Simulation summary

crystal; system; method; remark; intrinsic-atomic-orbital (IAO) charge of O (ground state) [e]
HfO₂/SiO₂/Si(001); "O atom (bonded to 2 Si at 1.62 to 1.70 Å and 1 Hf at 2.42 Å; 2.5 Å from the defect's centre; 0.9 Å into the amorphous SiO2 from the SiO2/HfO2 interface nearest the channel's upper face) at an O vacancy (charge 0; 1.6 Å into the amorphous SiO2 from the SiO2/HfO2 interface nearest the channel's upper face) in a stack"; HSE06; one small model of the interface; -0.88
amorphous Al₂O₃ film on amorphous InGaZn₄O₇; "O atom (bonded to 1 Al at 1.77 Å and 2 Zn at 1.88 to 2.02 Å; 2.8 Å from the defect's centre; 0.4 Å into the amorphous Al2O3 from the interface) at an O vacancy (charge 0; 0.1 Å into the amorphous Al2O3 from the interface) in a stack"; HSE06; "one small model of the interface; includes a wider rearrangement of the stack"; -1.13
amorphous ZrO2 on amorphous Al2O3; "O atom (bonded to 1 Al at 1.76 Å and 2 Zr at 2.04 to 2.24 Å; 2.0 Å from the defect's centre; 0.6 Å into the amorphous Al2O3 from the interface) at an O vacancy (charge +2; 2.0 Å into the amorphous Al2O3 from the interface) in a stack"; HSE06; "one small model of the interface; includes a wider rearrangement of the stack"; -0.83
amorphous Al₂O₃ film on amorphous InGaZnO₄; "O atom (bonded to 1 H at 0.96 Å, 1 Zn at 2.20 Å and 1 In at 2.21 Å; bonded to the added H; 4.7 Å into the amorphous InGaZnO4 from the interface) at a Ga vacancy with added 2 H (charge -1; 2.3 Å into the amorphous InGaZnO4 from the interface) in a stack"; HSE06; "one small model of the interface; includes a wider rearrangement of the stack; an unsure alignment; the passivant doesn't stay bonded at the defect"; -0.85